Computed values

| Compound | Space group | System | Method | Result |
|---|---|---|---|---|
| tetragonal Ni8CrV | P4/m | +2.4% biaxial strain in the (001) plane | mBEEF | volume per atom 10.7 Å³ per atom |
| tetragonal FeV5 | P4/mmm | - | r²SCAN | lowest Γ-point phonon frequency excluding acoustic modes (imaginary reported as negative) 113.1 cm-1 |